1. Hf2MnCo3 (space group P63/mmc): HISS (remark: not the ground state) total magnetic moment per atom 1.02 μ_B/atom
2. wurtzite MnTe: WC (remark: not the ground state) total magnetic moment per atom 2.45 μ_B/atom
3. CuGeF$_{6}$ (space group R-3): GGA-PBEsol total magnetic moment per atom 0.12 μ_B/atom
4. Mn$_{2}$TiSe$_{6}$ (space group P-3m1), P = 2 GPa: r2SCAN+rVV10 total magnetic moment per atom 0.67 μ_B/atom
5. Mn2Ru5RhGa4 (space group Cm), +3% biaxial strain in the (010) plane, other dimensions held: GGA-PBEsol (remark: not the ground state) total magnetic moment per atom 0.43 μ_B/atom
6. Co$_{3}$Cr (space group I4/mmm): GGA-PBEsol (remark: doubtful) total magnetic moment per atom 0.38 μ_B/atom
7. VZrHfS$_{6}$ (space group P312): vdW-DF-C09 total magnetic moment per atom 0.11 μ_B/atom
8. Sn$_{3}$NiMn$_{2}$ (space group Cmmm): PBEsol+SOC total magnetic moment per atom 0.86 μ_B/atom